Computed values

RPBE//rev-vdW-DF2 gives Hf(NH2)(HI)I adsorbed on Hf/N-terminated HfN(100) (remark: the same calculation in rev-vdW-DF2 missed its lab check; some starts fell apart, so it may be short-lived) a formation energy relative to Hf(s), HI(g), NH3(g) and H2(g) of -2.34 eV.

r2SCAN+rVV10//rev-vdW-DF2 predicts that NH adsorbed on Al-terminated NiAl(100) (remark: the same calculation in rev-vdW-DF2 missed its lab check) has a formation energy relative to NH3(g) and H2(g) of -0.86 eV.

HISS gives Zn interstitial near the interface of noncrystalline SiO2 on noncrystalline InGaZnO4 (model 2) (6.6 Å into the amorphous InGaZnO4 from interface 2, bonded to 4 O at charge +2, Fermi level at the VBM of amorphous InGaZnO4, against hcp Zn) (remark: one site in one model; includes a wider rearrangement of the stack; the defect moves or rebonds away from this site; not converged with the cell's size; a hybrid's energy for a metal is a doubtful reference; not checked against measurements) a formation energy of the defect with charge q = +2 of -6.68 eV.

r2SCAN+rVV10//rev-vdW-DF2 gives adsorbed SiHI2 on the silicon-terminated (111) surface of NiSi2 already bearing 1.7 PF3 per square nanometer (periodic surface cell of 1.15 square nanometres) (remark: the same calculation in rev-vdW-DF2 missed its lab check on clean surfaces; an adsorbed state may be short-lived) a ΔE_form with HI, SiH4 and H2 gases as the energy reference of -2.75 eV and an E_ads − E_ads(clean surface), positive if weaker of -0.15 eV.

r2SCAN+rVV10//rev-vdW-DF2 gives Al(N(CH3)2) adsorbed on Al/Ru-terminated RuAl(110) (remark: the same calculation in rev-vdW-DF2 missed its lab check; the slab's lower magnetic state isn't used) a formation energy relative to Al(s), CH4(g), NH3(g) and H2(g) of 0.16 eV.

RPBE//rev-vdW-DF2 predicts that surface-bound PH2 on aluminum-terminated Ni2Al3(10-11) (remark: the same calculation in rev-vdW-DF2 missed its lab check) has a formation energy relative to PH3(g) and H2(g) of -1.11 eV.

HSE06+D3(BJ) gives an extra hydrogen atom in an interstitial position near the boundary between HfO2 (amorphous) and WS2 (monolayer) (0.4 Å into the monolayer WS2 from interface 1, bonded to 1 O at charge +1, bonded to 1 Hf at charge -1, Fermi level at the VBM of monolayer WS2, against H2 molecules) (remark: one site in one model; not checked against measurements) a formation energy of the defect with charge q = +1 of -2.14 eV and a formation energy of the defect with charge q = 0 of 1.84 eV.

r2SCAN+rVV10//rev-vdW-DF2 predicts that CH3CNCH3 on Al/Cu-terminated θ-CuAl2(101) (remark: the same calculation in rev-vdW-DF2 missed its lab check) has a ΔE_form with CH4, NH3 and H2 gases as the energy reference of 2.78 eV.

rev-vdW-DF2 gives CH3CHC adsorbed on Si/Ti-terminated Ti5Si3(0001) (remark: this method missed its lab check; the program warned about an electronic state) a formation energy relative to CH4(g) and H2(g) of 1.66 eV.

DD-PBE0 predicts that low-density amorphous InGaZnO4 (mass density 5.53 g/cm³) containing an H_i defect (mean over sites, EF = Ec, versus ½H2) (remark: a learned potential made the glass; not checked against measurements) has a formation energy at charge +1 of -0.17 eV.

rev-vdW-DF2 gives CH2 adsorbed on F-precovered Ru(0001) with 11.8 F atoms per nm² (periodic surface cell of 1.02 square nanometres) (remark: this method missed its lab check on clean surfaces) a formation energy relative to CH4(g) and H2(g) of 1.27 eV and an E_ads − E_ads(clean surface), positive if weaker of 0.86 eV.

HSE06 predicts that a Si vacancy near the interface of Al2O3 on Si(001) (4.6 Å into the Si from interface 2, the lower (001) face of Si against Al2O3, at a site bonded to 4 Si, Fermi level at the VBM of Si, against Si) (remark: one site in one model; not converged with the cell's size; not checked against measurements) has a formation energy of the defect with charge q = -3 of 6.81 eV.

rev-vdW-DF2 gives SiH3 adsorbed on F-precovered Ir(211) with 12.8 F atoms per nm² (periodic surface cell of 1.09 square nanometres) (remark: this method missed its lab check on clean surfaces; the layer rearranges into a higher form than its reference, and a lower one may exist; a pose with a barely broken bond is lower; an adsorbed state may be short-lived) a formation energy relative to SiH4(g) and H2(g) of -1.20 eV.

RPBE//rev-vdW-DF2 predicts that CH3O on the hfac-covered Rh(211) surface (1.7 hfac nm⁻²) (1.78 nm² cell, hfac: hexafluoroacetylacetonate) (remark: the same calculation in rev-vdW-DF2 missed its lab check on clean surfaces; the layer has a lower arrangement that the search missed; the search may have missed a lower arrangement of the layer) has a ΔE_form with CH4, H2O and H2 gases as the energy reference of 1.07 eV.

HSE06 gives interstitial oxygen near the interface between amorphous Al2O3 and the underlying amorphous InGa3Zn2O8 (amorphous InGa3Zn2O8 layer, 6.9 Å away from interface 2, bonded to 2 oxygen when the charge is +2, and to 1 gallium and 2 indium when it is -2, Fermi level at the top of the valence band of amorphous InGa3Zn2O8, with respect to O2 molecules) (remark: one site in one model; includes a wider rearrangement of the stack; the defect moves or rebonds away from this site; not converged with the cell's size; its depth differs with its charge; not checked against measurements) a formation energy of the defect with charge q = -1 of 3.22 eV.

HISS gives substitutional Si on an Hf site near the amorphous HfO2/amorphous InGaZn4O7 interface (1.2 Å into the amorphous HfO2 from interface 1, at a site bonded to 5 O, Fermi level at the VBM of amorphous InGaZn4O7, against Si and hcp Hf) (remark: one site in one model; includes a wider rearrangement of the stack; a hybrid's energy for a metal is a doubtful reference; not checked against measurements) a formation energy of the defect with charge q = 0 of 1.74 eV.

r2SCAN+rVV10//rev-vdW-DF2 predicts that SiFI2 adsorbed on tetragonal MoSi2(110) with mixed Mo/Si termination (remark: the same calculation in rev-vdW-DF2 missed its lab check) has an E_f (vs. HF(g), SiH4(g), HI(g), H2(g)) of -5.24 eV.

optB88-vdW//rev-vdW-DF2 gives adsorbed CoCl on CoAl(110) (mixed Al/Co termination, Al precoverage 14.3 nm⁻²) (periodic surface cell of 0.91 square nanometres) (remark: the same calculation in rev-vdW-DF2 missed its lab check on clean surfaces; the surface itself rearranges; an adsorbed state may be short-lived) a formation energy relative to Co(s), HCl(g) and H2(g) of -1.45 eV.

HSE06 predicts that interstitial O near the interfaces of HfO2 on an interfacial SiO2 layer on Si(110) (3.3 Å into the Si from interface 1, the upper (110) face of Si against SiO2, bonded to 2 Si at charge 0, Fermi level at the VBM of Si, against O2 molecules) (remark: one site in one model; not checked against measurements) has a formation energy of the defect with charge q = 0 of -2.82 eV.

r²SCAN gives C_i near the SiO2/4H-SiC(0001) and (000-1) interfaces (structure model 3) (0.6 Å into the amorphous SiO2 from interface 2, the C face, (000-1), of 4H-SiC against SiO2, bonded to 1 C + 1 O at charge +2, bonded to 1 C + 1 H + 2 Si at charge -2, Fermi level at the VBM of 4H-SiC, against graphite) (remark: one site in one model; the defect moves or rebonds away from this site; not checked against measurements) a formation energy of the defect with charge q = -2 of 7.99 eV.

HSE06 gives O-site N in amorphous Ga-Zn mixed oxide ([Ga]:[Zn] = 5:1) (for EF at the conduction band minimum and ½N2 and ½O2 reservoirs, at the oxygen site formerly bound to gallium at 1.81 and 1.92 Å and zinc at 2.02 Å) (remark: a learned potential made the glass; not checked against measurements, and a related check on crystals missed; one site in one model) a formation energy at charge +1 of 6.00 eV and a formation energy at charge -1 of 2.97 eV.

r2SCAN+rVV10//rev-vdW-DF2 predicts that atomic Ir adsorbed on Al/Ir-terminated IrAl(110) precovered with 3.9 I per nm² (periodic surface cell of 1.02 square nanometres) (remark: the same calculation in rev-vdW-DF2 missed its lab check on clean surfaces) has a formation energy with respect to Ir(s) of 1.51 eV and an E_ads − E_ads(clean surface), positive if weaker of -0.31 eV.

optB88-vdW//rev-vdW-DF2 gives the SiI3–NiSi(010) adsorption system (nickel/silicon surface termination, Miller indices in the b < a < c setting) (remark: the same calculation in rev-vdW-DF2 missed its lab check; an adsorbate has partly split; some starts fell apart, so it may be short-lived) a ΔE_form with HI, SiH4 and H2 gases as the energy reference of -4.08 eV.

r²SCAN predicts that interstitial indium near the interface between amorphous Al2O3 and the underlying amorphous InGaZn4O7 (1.6 Å into the amorphous InGaZn4O7 from interface 2, bonded to 5 O at charge +3, bonded to 4 O + 1 Zn at charge +1, Fermi level at the VBM of amorphous InGaZn4O7, against tetragonal In) (remark: one site in one model; includes a wider rearrangement of the stack; the defect moves or rebonds away from this site; not converged with the cell's size; not checked against measurements) has a formation energy of the defect with charge q = +2 of -2.09 eV and a formation energy of the defect with charge q = +1 of -0.73 eV.

rev-vdW-DF2 predicts that SiCl3 at Ni-terminated Ni2Si(100) (δ phase, b < a < c axis convention) precovered by 2.9 PF3 per nm² (periodic surface cell of 1.05 square nanometres) (remark: this method missed its lab check on clean surfaces) has a ΔE_form with HCl, SiH4 and H2 gases as the energy reference of -3.86 eV and an E_ads − E_ads(clean surface), positive if weaker of 0.10 eV.